First-principles data

1. a-InGaZnO4, O atom (bonded to 1 Ga and 2 Zn; 3.44 Å from the defect) at an O vacancy holding two H (charge 0; as two H on metals; the missing O was bonded to 1 Ga and 2 Zn; nearest metals Zn at 1.5 Å, Zn at 2.7 Å, Zn at 2.8 Å, Zn at 3.5 Å and Ga at 3.5 Å): r²SCAN (remark: not checked against measurements; a learned potential made the glass; the structure isn't a minimum in HSE06; includes a lasting rearrangement of the glass; with the core hole its sign may differ) initial-state ΔBE(O 1s) vs. the O mean in the defect-free film -0.07 eV, initial-state ΔBE(O 1s) vs. the same atom without the defect -0.09 eV